Computed values

| formula | space group | case | functional | remark | result | experiment |
|---|---|---|---|---|---|---|
| tetragonal cadmium mercury telluride Cd2HgTe3(100) slab | I-4m2, #119 | 4.7-Å-thick slab | HSE06@PBE | - | electron affinity 3.54 eV | - |
| In2AlPAs2 | Cm | neutral Al-on-P antisite, 36-atom cell | vdW-DF-cx | doubtful | net spin moment of the cell 0.228 μB; largest spin moment on one atom 0.065 μB | - |
| pyrite-type RuS2 | Pa-3 | neutral S vacancy, 24-atom cell | r2SCAN meta-GGA | - | computed widest gap near the Fermi level 0.488 eV; computed gap between filled and empty levels 0.488 eV | undoped RuS2 (laurite, Pa-3): band gap = 1.4 eV (approximate value) |
| FeSi-type RuSi | P213 | (001) surface, 7.1 Å film | DFT (PBE) | - | work function 4.69 eV | - |